DFT results

Formula & Symmetry & Functional & Average volume per atom [Å³/atom] \\
\hline
chalcopyrite MgSiAs₂ & - & r²SCAN & 23.3 \\
monoclinic LuBi₃Ta₁₂O₃₆ & #8 & r2SCANh & 12.7 \\
monoclinic CaCu & #11 & r²SCAN & 23.6 \\
zinc-blende BeSe & #216 & HSE & 17.1 \\